Simulation summary

Q: What does PBEsol give for neutral silicon on the nickel site (SiNi) in NiRuTa2Si2 (R3m, #160) (periodic cell with 24 atoms) (remark: doubtful)?
A: The total spin magnetic moment of the cell is 0.260 μ_B and the largest local spin magnetic moment μ_spin is 0.025 μ_B.

Task: estimate the r2SCAN result for a cobalt-on-iron substitution (CoFe) in ZnFe2Hf2 (P4/mbm, #127) (sublattice concentration 1/12) (remark: doubtful).
Answer: total spin magnetic moment of the cell 16.45 μ_B

Q: What does LDA give for Bi substituting for Ca (site 1 of 3) in breyite (CaSiO3) (P-1) (1 in 6)?
A: The total spin magnetic moment of the cell is 1 μ_B and the largest local spin magnetic moment μ_spin is 0.588 μ_B.

Task: estimate the HISS result for a hafnium-on-niobium substitution (HfNb) (site 2 of 5) in CrNb5CN5 (Pm, #6) (sublattice concentration 1/10) (remark: not the ground state; doubtful).
Answer: total spin magnetic moment of the cell 6.211 μ_B

Task: estimate the r²SCAN+rVV10 result for a neutral cadmium vacancy (VCd) (site 1 of 3) in Cd3PbS4 (Pm, #6) (periodic cell with 32 atoms).
Answer: total spin magnetic moment of the cell 2 μ_B and largest local spin magnetic moment μ_spin 0.580 μ_B

Q: What does r2SCAN give for a germanium-on-bismuth substitution (GeBi) (site 1 of 2) in BiAs2S4 (P1, #1) (sublattice concentration 1/4)?
A: The total spin magnetic moment of the cell is 1 μ_B and the largest local spin magnetic moment μ_spin is 0.175 μ_B.

Q: What does PBEsol+SOC give for an arsenic-on-selenium substitution (AsSe) (3-fold site) in BaSiSe3 (C2/m, #12) (4.17% As substitution)?
A: The total spin magnetic moment of the cell is 1.001 μ_B, the largest local spin magnetic moment μ_spin is 0.292 μ_B and the largest orbital moment magnitude on any atom is 0.010 μ_B.

Q: What does r2SCAN give for a tin-on-arsenic substitution (SnAs) (site 1 of 3) in Pb2As3O6Br (P21/m, #11) (sublattice concentration 1/12)?
A: The total spin magnetic moment of the cell is 1 μ_B.

Q: What does PBEsol give for a titanium-on-phosphorus substitution (TiP) in SnSrP2O8 (C2/m, #12) (sublattice concentration 1/6)?
A: The total spin magnetic moment of the cell is 1 μ_B and the largest local spin magnetic moment μ_spin is 0.407 μ_B.

Q: What does N12 give for a neutral H vacancy (site 1 of 3) in SrMg2H6 (P4/mmm) (72-atom cell)?
A: The total spin magnetic moment of the cell is 1 μ_B and the largest local spin magnetic moment μ_spin is 0.035 μ_B.

Task: estimate the PBEsol result for a rhodium-on-silicon substitution (RhSi) in chalcopyrite zinc silicon phosphide (I-42d, #122) (12.5% Rh substitution) (remark: doubtful: the moment doesn't fit the electron count, so bands are partly filled on this k-mesh).
Answer: total spin magnetic moment of the cell 0.776 μ_B and largest local spin magnetic moment μ_spin 0.245 μ_B

Task: estimate the LDA result for Sn substituting for Sb (site 2 of 4) in In2Al3PSb4 (Imm2) (1 in 20) (remark: doubtful).
Answer: total spin magnetic moment of the cell 0.000 μ_B and largest local spin magnetic moment μ_spin 0.000 μ_B

Q: What does optB86b-vdW give for Sb substituting for Pt in PtTeCl2 (P21/m) (1 in 8)?
A: The total spin magnetic moment of the cell is 0.998 μ_B and the largest local spin magnetic moment μ_spin is 0.140 μ_B.

Q: What does r²SCAN+D3(BJ)-ATM give for an arsenic-on-oxygen substitution (AsO) (site 1 of 3) in tantala (Pmmn, #59) (5% As substitution)?
A: The total spin magnetic moment of the cell is 1 μ_B and the largest local spin magnetic moment μ_spin is 0.451 μ_B.

Q: What does LDA give for a neutral F interstitial in MnO2 (Fd-3m) (24-atom cell) (remark: not the ground state)?
A: The total spin magnetic moment of the cell is 23 μ_B and the largest local spin magnetic moment μ_spin is 3.020 μ_B.

Q: What does r²SCAN+D3(BJ)-ATM give for a tellurium-on-chlorine substitution (TeCl) (2-fold site) in Cd3AsCl2Br (Pm, #6) (sublattice concentration 1/8)?
A: The total spin magnetic moment of the cell is 0.999 μ_B and the largest local spin magnetic moment μ_spin is 0.540 μ_B.

Task: estimate the r²SCAN+rVV10 result for F substituting for O (2-fold site) in NiZnGeO4 (Cmcm) (1 in 16) (remark: not the ground state; doubtful: the moment doesn't fit the electron count, so bands are partly filled on this k-mesh).
Answer: total spin magnetic moment of the cell 7.468 μ_B and largest local spin magnetic moment μ_spin 1.676 μ_B

Task: estimate the mBEEF result for a neutral molybdenum self-interstitial (Mo_i) in molybdenum(VI) dichloride dioxide (Cc, #9) (periodic cell with 30 atoms).
Answer: total spin magnetic moment of the cell 2 μ_B and largest local spin magnetic moment μ_spin 2.491 μ_B

Q: What does r²SCAN+rVV10 give for Fe substituting for Mn in a sheet of Mn2NiO8 (1 in 6)?
A: The total spin magnetic moment of the cell is 7 μ_B and the largest local spin magnetic moment μ_spin is 1.407 μ_B.

Q: What does PBEsol give for Sb substituting for Si in Ag2ZnSiS4 (Pc) (1 in 4)?
A: The total spin magnetic moment of the cell is 0.926 μ_B and the largest local spin magnetic moment μ_spin is 0.135 μ_B.

Q: What does rVV10 give for a neutral oxygen self-interstitial (O_i) in HFeO2 (P1, #1) (periodic cell with 32 atoms)?
A: The total spin magnetic moment of the cell is 0.000 μ_B and the largest local spin magnetic moment μ_spin is 3.532 μ_B.

Task: estimate the PBEsol result for a sodium-on-silicon substitution (NaSi) in rutile-type silicon dioxide (12.5% Na substitution) (remark: doubtful: the moment doesn't fit the electron count, so bands are partly filled on this k-mesh).
Answer: total spin magnetic moment of the cell 0.780 μ_B and largest local spin magnetic moment μ_spin 0.380 μ_B

Task: estimate the r2SCAN result for a neutral Zn-on-N antisite in Sc3ZnN (Imma) (30-atom cell).
Answer: total spin magnetic moment of the cell 0.941 μ_B and largest local spin magnetic moment μ_spin 0.086 μ_B

Q: What does r²SCAN+D3(BJ)-ATM give for a neutral magnesium vacancy (VMg) (site 2 of 2) in SnHfMg2O6 (R3, #146) (periodic cell with 40 atoms)?
A: The total spin magnetic moment of the cell is 2 μ_B and the largest local spin magnetic moment μ_spin is 0.325 μ_B.